* spinel LiCrGeO4 [#74], element: Li: DFT-r2SCAN computed electronic band gap of the fully Li-deintercalated structure 0.67 eV
* LiCoMnO4 [#74], element: Li: PBE+U computed electronic band gap of the fully Li-deintercalated structure 1.31 eV
* Li2V(PO4)F2 [#7], element: Li: r²SCAN+U computed electronic band gap of the fully Li-deintercalated structure 2.16 eV
* Li2Co2(PO4)(P2O7) [#1], element: Li: r²SCAN+U computed electronic band gap of the fully Li-deintercalated structure 0.54 eV
* LiCr(CO3)2 [#148], element: Li: DFT-r2SCAN computed electronic band gap of the fully Li-deintercalated structure 0.00 eV